Simulation summary

When Ba3Mg4Sr [Im-3m, no. 229] is calculated with r²SCAN, the heat of formation is -0.04 eV atom⁻¹.